First-principles data

Pt2STe2Se [P3m1]
functional: PBE+D3(BJ)
density of electronic states g(E) within roughly 0.4 eV on either side of the Fermi level: 0.286 states/eV per atom

ordered PtAl0.25Ga1.75 [P-43m], cadmium dopant on a gallium site (Cd_Ga) (site 2 of 3), on 1 of 28 sublattice sites
functional: r²SCAN
remark: doubtful
density of electronic states g(E) within roughly 0.4 eV on either side of the Fermi level: 0.328 states/eV per atom

ordered TiSi0.75Ge0.25 [P2/m], neutral titanium vacancy (V_Ti) (site 2 of 2), supercell of 32 atoms
functional: LDA
density of electronic states g(E) within roughly 0.4 eV on either side of the Fermi level: 0.633 states/eV per atom

A15 Mo3Os, silver dopant on an osmium site (Ag_Os), on 1 of 8 sublattice sites
functional: r²SCAN
density of electronic states g(E) within roughly 0.4 eV on either side of the Fermi level: 0.927 states/eV per atom

Sr2Cu6P5 [I4/mmm]
functional: r²SCAN+D4+SOC
density of electronic states g(E) within roughly 0.4 eV on either side of the Fermi level: 0.203 states/eV per atom

Cu3Sn [P63/mmc], zinc dopant on a tin site (Zn_Sn), on 1 of 6 sublattice sites
functional: r²SCAN
density of electronic states g(E) within roughly 0.4 eV on either side of the Fermi level: 0.273 states/eV per atom

NbWTeS3, ultrathin sheet
functional: PBE
remark: doubtful
density of electronic states g(E) within roughly 0.4 eV on either side of the Fermi level: 0.506 states/eV per atom

Ti2TaNbRu8Al4 [I4/mmm]
functional: PBEsol
remark: doubtful
density of electronic states g(E) within roughly 0.4 eV on either side of the Fermi level: 0.466 states/eV per atom

ZrMoS4 [Pmmn]
functional: LDA
density of electronic states g(E) within roughly 0.4 eV on either side of the Fermi level: 0.579 states/eV per atom

NbIrSi [Pnma]
functional: revPBE
density of electronic states g(E) within roughly 0.4 eV on either side of the Fermi level: 0.387 states/eV per atom

C54 titanium disilicide [Fddd], neutral titanium vacancy (V_Ti), supercell of 36 atoms
functional: PBEsol
density of electronic states g(E) within roughly 0.4 eV on either side of the Fermi level: 0.415 states/eV per atom

tungsten semicarbide [Pbcn]
functional: PBEsol
density of electronic states g(E) within roughly 0.4 eV on either side of the Fermi level: 0.470 states/eV per atom

ordered PtGe0.5Si0.5 [Pmc21]
functional: PBEsol
density of electronic states g(E) within roughly 0.4 eV on either side of the Fermi level: 0.248 states/eV per atom

Ta4InTe4Se4 [F-43m]
functional: LDA
remark: doubtful
density of electronic states g(E) within roughly 0.4 eV on either side of the Fermi level: 0.428 states/eV per atom

ZrMoTe8 [P422]
functional: PBE
density of electronic states g(E) within roughly 0.4 eV on either side of the Fermi level: 0.336 states/eV per atom

CaZnCu4 [P-6m2]
functional: PBEsol
density of electronic states g(E) within roughly 0.4 eV on either side of the Fermi level: 0.416 states/eV per atom

HfNb3Al2C2 [P3m1], gallium dopant on an aluminum site (Ga_Al) (next to 6 Al, 3 Hf and 3 Nb), doped with 12.5% gallium
functional: TPSS
density of electronic states g(E) within roughly 0.4 eV on either side of the Fermi level: 0.346 states/eV per atom

Hf2Nb3WN6 [P3m1], tantalum dopant on a niobium site (Ta_Nb) (site 1 of 3), doped with 16.7% tantalum
functional: r²SCAN
density of electronic states g(E) within roughly 0.4 eV on either side of the Fermi level: 0.290 states/eV per atom

Re3MoO12 [Im-3m], neutral oxygen vacancy (V_O) (next to 2 Re), supercell of 32 atoms
functional: LDA
remark: doubtful
density of electronic states g(E) within roughly 0.4 eV on either side of the Fermi level: 0.251 states/eV per atom

Ge5Sn [I-4m2], Sb substituting for Sn, 1 in 5
functional: PBE
remark: doubtful
density of electronic states g(E) within roughly 0.4 eV on either side of the Fermi level: 0.126 states/eV per atom

ZrVP [Pnma]
functional: r²SCAN
density of electronic states g(E) within roughly 0.4 eV on either side of the Fermi level: 0.459 states/eV per atom

HfZrTi2Si8 [Cm], arsenic dopant on a silicon site (As_Si) (site 5 of 6), on 1 of 16 sublattice sites
functional: r²SCAN
density of electronic states g(E) within roughly 0.4 eV on either side of the Fermi level: 0.312 states/eV per atom

LuTiSi [P4/nmm], neutral titanium vacancy (V_Ti), supercell of 24 atoms
functional: r²SCAN+D3(BJ)
density of electronic states g(E) within roughly 0.4 eV on either side of the Fermi level: 0.932 states/eV per atom

WFe2B3 [Amm2], neutral tungsten vacancy (V_W), supercell of 36 atoms
functional: PBE
density of electronic states g(E) within roughly 0.4 eV on either side of the Fermi level: 0.594 states/eV per atom
spin polarization near the Fermi level: -29.07 %
total spin magnetic moment of the cell: 18.48 μB
largest atomic spin magnetic moment: 1.742 μB